Q: What does transition-state theory on HSE06-D3(BJ)//r2SCAN+rVV10 give for the reaction CHO2* + H* → HCOOH at a full inhibitor layer of HCOOH (bound by HCOOH + OH* → CHO2* + H2O; 4.5 per nm²) on amorphous Al2O3 with 7.2 OH/nm² (surface cell area 1.11 nm²) (remark: r2SCAN+rVV10 missed its lab check on layers' densities and losses; one patch of a glass that a learned potential made; other bonds change too; the slab has a lower form)?
A: The Arrhenius E_a,fwd at 250 °C is 1.06 eV, the common logarithm of the forward-reaction rate coefficient in s⁻¹ at 250 °C is 3.2, the decadic logarithm of the reverse reaction rate constant, k in s⁻¹, at 250 °C is 12.2, the Arrhenius-form activation energy for release of the gaseous product from the surface at 250 °C is 0.40 eV and the log10 k_des (k_des in s⁻¹) for the gaseous product at 250 °C is 12.7.

Task: estimate the r2SCAN+rVV10 result for As on S's site in wurtzite CdS (P63mc) (remark: the spin is unsure).
Answer: unpaired-electron count n_unp at a net charge of +3 0.0, unpaired-electron count n_unp at a net charge of 0 1 and unpaired-electron count n_unp at a net charge of -1 0.0

Q: What does LAK on r2SCAN geometries give for a Zn atom (bonded to 5 O; 2.62 Å from the defect) at an O vacancy holding one H (charge -1; as H on metal; the missing O was bonded to 1 In, 1 Ga and 1 Zn; nearest metals In at 2.2 Å, In at 2.6 Å, Ga at 3.3 Å, Zn at 3.6 Å and Ga at 3.8 Å) in amorphous 2:1:1 indium-gallium-zinc oxide (remark: such values missed their lab check; a learned potential made the glass; it may ionize in a larger cell; metals trap two of the electrons, and in HSE06 such forms are almost never as stable as charge +1; includes a lasting rearrangement of the glass)?
A: The C_Q(⁶⁷Zn) is 22.7 MHz.

Task: estimate the LAK + Landauer transport result for the Σ37 (610)[001] symmetric tilt grain boundary in fcc Ir (remark: the same calculation in r2SCAN missed its lab check).
Answer: AR 0.505 fΩ m², average electron reflection coefficient 50.2 % and area-normalised Landauer conductance, G/A 0.9954 ×10¹⁵ S/m²

Task: estimate the RPBE//rev-vdW-DF2 result for the reaction ScCl* → Sc* + Cl* on Al/Sc-terminated Al3Sc(111) precovered with 12.1 N per nm² (supercell area of 1.16 nm²) (remark: this method puts whole depositions too far uphill; the surface itself rearranges; the layer rearranges into a higher form than its reference, and a lower one may exist; the layer rearranges into a lower form than its reference; the layer has a lower arrangement that the search missed; may include a further rebuilding of the surface).
Answer: ΔE_rxn (species adsorbed separately) 0.61 eV

Task: estimate the CCSD(T)//ωB97X-D3(BJ) result for the gas-phase dissociative ionization e⁻ + SnMeI3 → SnI3 + CH3⁺ + 2 e⁻ (remark: not checked against measurements).
Answer: thermochemical onset at 0 K 12.45 eV

Task: estimate the HSE06 result for a H substitutional on O in α-Ga2O3.
Answer: nearest-neighbour H–Ga distance, charge state +1 1.87 Å and displacement of H from the lattice site in charge state +1 0.25 Å

Task: estimate the PBE0-D3(BJ)/SMD//B3LYP-D4 with 12 explicit outer waters result for the complexation of aqueous WO2(OH)2(H2O)2 by C3H4O4 to form WO2(C3H3O4)(OH)(H2O) plus 2 H2O (ligand, in any protonation state: malonate) (remark: not checked against measurements, and ωB97M-V/SMD's mean absolute error on binding constants is 1.8 log units).
Answer: log K value for the reaction at 25 °C 1.4

Task: estimate the RPBE result for a vacant Si site on the Ru/Si-terminated (211) facet of RuSi (structure type CsCl) (ideal bulk-truncated surface) (remark: not checked against measurements; this ideal face wouldn't be stable in equilibrium).
Answer: effective formation energy at 300 °C relative to the stoichiometric bulk crystal 1.78 eV

Q: What does HSE06 give for B4 Al0.75Sc0.25N with 8.33% P occupancy of the anion site (fully relaxed, single Al36Sc12P4N44 SQS) (remark: not checked against measurements)?
A: The unit-cell dimension a is 3.291 Å and the c is 5.036 Å.

Task: estimate the RPBE on rescaled rev-vdW-DF2 geometries result for a substitutional Br atom in the top layer of W(110) (Br does not stay on-site when relaxed) (remark: the same calculation in rev-vdW-DF2 missed its lab check on pure metals).
Answer: substitution energy of Br for W (Br referenced to gas-phase HBr minus ½ H2, W to solid W) -0.40 eV and energy change on moving the impurity to this site from an equivalent site 4.4 Å below the surface -5.91 eV

Q: What does r2SCAN+rVV10 give for NH3 adsorbed on bare Pt(111) (coverage 0.94 per nm², intact) (remark: this method missed its lab check)?
A: The adsorption energy (negative if bound) is -1.31 eV.

Q: What does harmonic transition-state theory on rev-vdW-DF2 give for the reaction Cu(acac)2* → Cu(acac)* + acac* on Al-terminated θ-CuAl2(001) precovered with 5.5 C2H5 per nm² (1.83 nm² cell, acac: acetylacetonate) (remark: this method missed its lab check on clean surfaces' barriers; the surface itself rearranges; the layer rearranges into a higher form than its reference, and a lower one may exist; getting through the layer probably has a higher barrier; may be too fast, as any rise to the separated fragments isn't counted)?
A: The log10 γ (reaction probability per gas-phase collision with the surface, no blocking by the layer, 300 °C) is -2.7.

Q: What does PBEsol on r2SCAN+rVV10 geometries give for the Al_Hf defect at the head-to-tail 90° (011) domain wall in Pca21 HfO2 ((a,c,b) twin with b and c interchanged, q = -1, defect site (0.5, 0.5, 0) in the nonpolar reference cell, 1 defect per 74 Å² of DW, DW migration with each O staying inside its cation tetrahedron) (remark: not checked against measurements)?
A: The barrier to domain-wall motion in the defect-free reference, same wall area is 0.079 eV.

Q: What does PBEsol ΔSCF on r2SCAN geometries give for a substitutional Si impurity adjacent to H in an interstitial position in Ge (at the measured lattice, charge -1, atom: Ge with 1 Si at 2.39 Å and 3 Ge at 2.44 to 2.45 Å, 2.4 Å from the defect) (remark: such values missed their lab check; one k-point can split like atoms by about 0.3 eV)?
A: The ΔBE(Ge 2p) vs. defect-free bulk is -0.35 eV.

Q: What does RPA@PBEsol//r2SCAN+rVV10 give for RuO4 adsorbed on a bare TiN(100) slab (molecularly adsorbed at 0.86 per nm²) (remark: not checked against measurements; the RPA's k-mesh may be too coarse; partly dissociated, with a bond stretched by over 18%)?
A: The adsorption energy (negative if bound) is -8.14 eV.

Q: What does RPBE//rev-vdW-DF2 give for a layer of Zr adatoms on Si-terminated ZrSi2(021) (lattice parameters c < a < b) (supercell area of 0.92 nm²) (remark: not checked against measurements; at best metastable in rev-vdW-DF2; lies above a mixture of thinner and denser layers in rev-vdW-DF2)?
A: The E_f per adsorbate at 2.2 nm⁻² (average, referenced to bulk Zr) is -0.24 eV.

Q: What does PBE0-D3(BJ)/SMD//B3LYP-D4 with 12 explicit outer waters give for the aqueous equilibrium [In(C2H6O7P2)(H2O)4]⁺ ⇌ [In(C2H6O7P2)(OH)(H2O)3] + H⁺ (ligand, in any protonation state: 1-hydroxyethane-1,1-diphosphonate) (remark: the same calculation in ωB97M-V/SMD missed its lab check; the method's mean absolute error on like measurements is 2.2 log units)?
A: The pK_a at 25 °C is 5.6.

Task: estimate the scalar-relativistic CCSD(T) result for an isolated system of one neutral silver atom and one neutral cesium atom (lowest state identified, atoms colliding head-on, vs. initial relative kinetic energy) (remark: not checked against measurements).
Answer: minimum interatomic separation R_min in a collision at 1 eV 2.231 Å, minimum interatomic separation R_min in a collision at 3 eV 2.060 Å, minimum interatomic separation R_min in a collision at 10 eV 1.796 Å, minimum interatomic separation R_min in a collision at 30 eV 1.529 Å, minimum interatomic separation R_min in a collision at 100 eV 1.240 Å and minimum interatomic separation R_min in a collision at 300 eV 0.994 Å

Task: estimate the r²SCAN result for an N3≡Al• dangling bond near the Si3N4/polar Al0.25Ga0.75N interfaces (0.7 Å into the Al0.25Ga0.75N from interface 1, the metal face, (0001), of Al0.25Ga0.75N against Si3N4, total charge 0, reaction: among the atoms of Al-H + HF, a step that breaks Al-H and N-H and forms H-H) (remark: one path at one site in one model; a more direct path may be much lower; only H's modes are counted; not checked against measurements).
Answer: ZPE correction to the forward barrier (H) -0.145 eV, ΔE_ZPE‡ (forward, D) -0.103 eV, ZPVE correction to the reverse reaction barrier with H -0.070 eV, zero-point vibrational energy correction to the reverse activation barrier, deuterium isotope -0.049 eV, ZPE correction to the reaction energy (H) -0.075 eV and ΔE_ZPE (reaction, D) -0.053 eV

Task: estimate the rev-vdW-DF2 result for 6-atom Mo cluster supported on α-cristobalite SiO2(101) with a single-silanol density of 4.9 nm⁻² (lowest-energy isomer identified, without surface reaction) (remark: the same calculation in r2SCAN+rVV10 missed its lab check; may include a change of the surface itself; rests on an intact structure that is metastable against reacting with the surface).
Answer: island binding energy per atom with respect to well-separated adatoms (> 0 if bound) 3.56 eV, dissociation energy for loss of one atom as an isolated adatom 4.48 eV, per-atom energy with the bulk metal as zero 2.86 eV, average binding energy per atom of the supported cluster, free-atom reference (positive = bound) 3.90 eV and fragmentation energy into adsorbed clusters of 3 and 3 atoms 5.90 eV

Q: What does r2SCAN+rVV10 give for a free-standing (001) slab of monoclinic (P21/c) Hf0.5Zr0.5O2 with 6 cation layers (Hf and Zr ordered in alternating planes, 1 × (O → 2 Cl) per face per 27 Å² surface cell) (remark: not checked against measurements)?
A: The average bond length of 4-fold coordinated O at the surface with the higher vacuum level is 2.19 Å and the mean Bader charge q_B of oxygen with 4 cation neighbours at the face where the vacuum level is higher is -1.34 e.

Q: What does HSE06-D3(BJ)//r2SCAN+rVV10 give for tetrakis(dimethylamido)hafnium adsorbed on a full inhibitor layer of (dimethylamino)trimethylsilane (bound by SiMe3(NMe2) + H* → SiC3H9* + C2H7N; 2.5 per nm²), less one molecule per cell, on amorphous HfO2 with 6.7 OH/nm² (surface cell area 1.19 nm²) (remark: not checked against measurements; one patch of a glass that a learned potential made)?
A: The energy of molecular adsorption, with negative values meaning bound is -1.25 eV.

Task: estimate the LAK on r2SCAN geometries result for an O atom (bonded to 2 In and 1 Ga; 2.95 Å from the defect) at interstitial H (charge +1; as a hydroxyl; nearest metals In at 2.5 Å, In at 2.5 Å, Zn at 2.6 Å, In at 2.7 Å and In at 2.7 Å) in low-density amorphous InGaZnO4 (4.75 g/cm³) (remark: such values missed their lab check; a learned potential made the glass).
Answer: NQCC C_Q for ¹⁷O 4.33 MHz

Q: What does r²SCAN give for a Ti atom (bonded to 2 O at 1.95 to 2.00 Å and 4 N at 1.98 to 2.42 Å; 0.6 Å outside the electrode's outer plane) in a stack of a-HfO2 between two TiN(001) contacts (5.2 extra O/nm²) (remark: one small model of the interface; the stack has a lower, rebuilt form)?
A: The ground-state Bader charge of Ti is 2.09 e.

Task: estimate the binary-encounter-Bethe (BEB) theory on Hartree-Fock orbitals with an ωB97M-V threshold result for gaseous B(OMe) (name: methoxoboron) (remark: not checked against measurements).
Answer: Maxwellian electron-impact ionization rate coefficient at T_e = 2 eV 2.1e-16 m³/s, Maxwellian electron-impact ionization rate coefficient at T_e = 3 eV 1.4e-15 m³/s, Maxwellian electron-impact ionization rate coefficient at T_e = 5 eV 8.2e-15 m³/s and Maxwellian electron-impact ionization rate coefficient at T_e = 10 eV 4e-14 m³/s

Q: What does harmonic transition-state theory on r2SCAN+rVV10//rev-vdW-DF2 give for the reaction acac* + O* → CH3C(O)CHC(CH2)O* + OH* on Rh(211) (acac: acetylacetonate) (remark: the same calculation in rev-vdW-DF2 missed its lab check on barriers; a lower path, on which other bonds change too, may exist; the barrier may be too low, as DFT didn't follow the whole path; the slab's lower magnetic state isn't used)?
A: The log10 of the forward reaction rate per site in s⁻¹ at unit coverages and 200 °C is 3.0, the log10 of the forward reaction rate per site in s⁻¹ at unit coverages and 300 °C is 4.4, the log10 of the forward reaction rate per site in s⁻¹ at unit coverages and 400 °C is 5.5 and the log₁₀(k_−1/s⁻¹), reverse step, per site with θ = 1 for each reacting adsorbate, T = 300 °C is 1.3.

Task: estimate the rev-vdW-DF2 result for CH2N/RhSi(011) (MnP-type, Si-terminated, axes b < a < c).
Answer: Bader charge on the adsorbate (net) -0.76 e, work function shift on adsorption at 1 adsorbate per 1.58 nm² -0.09 eV and highest harmonic vibrational frequency of the adsorbate 2960 cm⁻¹

Task: estimate the ωB97M-V//ωB97X-D3(BJ) result for gaseous Rh(NH3) (name: amminerhodium) (remark: not checked against measurements; unsure, as CCSD(T) disagrees; more diffuse functions might bind the anion more; the ion is at best metastable).
Answer: anion VDE -0.05 eV

Task: estimate the r2SCAN on r2SCAN+rVV10 geometries result for the 180° (010) wall between ferroelectric domains of Pca21 orthorhombic Zr0.821Ce0.179O2 (tetragonal order parameter reversed, polar layers in phase, local symmetry Pbca, one randomly generated arrangement with 168 sites) (remark: not checked against measurements).
Answer: domain wall energy density -2 mJ/m² and mean barrier for the wall to move one step, held flat (with oxygen crossing the cation plane) 278 mJ/m²

Task: estimate the ωB97M-V//r2SCAN+rVV10 result for the reaction Si2H6(g) → Si2H5* + H* (dissociative adsorption) at the two atoms of one dimer (bare Ge and bare Ge) on otherwise H-saturated Si(001)(2×1) (2.36 nm² supercell) (remark: not checked against measurements).
Answer: binding energy before reaction (negative if bound) -0.54 eV and energy change on going from the separated reactants to the product -2.02 eV

Task: estimate the scalar-relativistic CCSD(T) result for an isolated system of one neutral hydrogen atom and one neutral cesium atom (lowest-energy electronic solution found, vs. two non-interacting atoms) (remark: not checked against measurements; less sure, as one determinant describes the pair poorly).
Answer: pair potential V(r) at r = 0.3 Å 497.3 eV